{"formula": "Ga5AlN4P2", "sg": "P3", "xc": "DFT-LDA", "theoretical largest energy gap near the Fermi level [eV]": 0.420, "theoretical energy gap between occupied and unoccupied states [eV]": 0.420}
{"formula": "Ag₇Al", "sg": "I4/mmm", "xc": "DFT (PBEsol)", "heat of formation [eV atom⁻¹]": -0.05}
{"formula": "(010) BeHgS₂ surface", "sg": "Pmn2₁", "case": "thickness t = 22.9 Å", "xc": "HSE06 hybrid DFT", "electron affinity χ [eV]": 3.92}
{"formula": "InGa3Al2N6", "sg": "P31m", "case": "neutral N vacancy (next to 2 Al, 1 Ga and 1 In), 36-atom cell", "xc": "r2SCAN meta-GGA", "net spin magnetization integrated over the cell [μB]": 1, "highest spin magnetic moment among all atomic sites [μB]": 0.085}
{"formula": "(010) silver antimony sulfide surface", "sg": "Pnma", "case": "thickness t = 9.6 Å", "xc": "HSEsol+SOC", "theoretical bandgap energy [eV]": 2.12, "experimental value": "bulk AgSbS2 (phase not stated): band gap 1.72 eV"}
{"formula": "LaAuS2", "sg": "Pmma", "xc": "r2SCAN meta-GGA", "volume per atom [Å3/atom]": 25.5}
{"formula": "carbon", "sg": "Fd3̄m", "case": "P substitutional, 1 out of 32", "xc": "DFT (PBEsol)", "energy of substitution [eV]": 6.03}
{"formula": "L12 Ni₃Ge", "xc": "HSE06 hybrid DFT", "remark": "doubtful: the average over energy may be far from the value at the Fermi level itself, and can even change the other way", "density of electronic states g(E) within roughly 0.4 eV on either side of the Fermi level [states/eV per atom]": 0.436}
{"formula": "KRbMnF₅", "sg": "Pmmm", "xc": "DFT (PBEsol)", "heat of formation [eV atom⁻¹]": -2.68}
{"formula": "(110) RhPt₅Pd₄ surface", "sg": "P4/mmm", "case": "thickness t = 7.8 Å", "xc": "DFT (PBEsol)", "theoretical bandgap energy [eV]": 0.00}
{"formula": "ZrSnS4", "case": "neutral S-on-Sn antisite in a sheet, 36-atom cell, from the pure elements", "xc": "r2SCAN meta-GGA", "ΔEf [eV]": 3.23}
{"formula": "Y₅Ni₂Sn", "sg": "Fmmm", "xc": "DFT (PBEsol)", "density of electronic states g(E) within roughly 0.4 eV on either side of the Fermi level [states/eV per atom]": 1.055}